{"compound": "surface-fluorinated wurtzite ZnO(101̄0), θ(F) = 11.9 nm⁻²", "system": "ligand transfer F* + SiFCl3 → Cl* + SiF2Cl2, which hands Cl to a top Zn atom (originally bonded to 4 F and 1 O), 1.34 nm² cell", "method": "r²SCAN+rVV10", "remark": "the surface is metastable, as it has a lower form", "q_Bader(Zn, reacting atom) at the TS [e]": 1.44, "q_Bader(F, reacting atom) at the TS [e]": -0.87, "q_Bader(Si, reacting atom) at the TS [e]": 3.17, "q_Bader(Cl, reacting atom) at the TS [e]": -0.69}